DFT results

r2SCAN gives FeNbS4 [P-6m2] a magnetization M of 0.45 Bohr magnetons per atom.
r2SCAN predicts that PbRuO3 [Pm-3m] has a magnetization M of 0.41 Bohr magnetons per atom.
r2SCAN gives orthorhombic TaMoIrCo₅ [Amm2, #38] (+1% (001) biaxial strain) (remark: doubtful) a magnetization M of 0.42 Bohr magnetons per atom.
PBE+D3(BJ) predicts that NiPS3 [C2/m] (+3% biaxial strain in the (001) plane, other dimensions held) has a magnetization M of 0.00 Bohr magnetons per atom.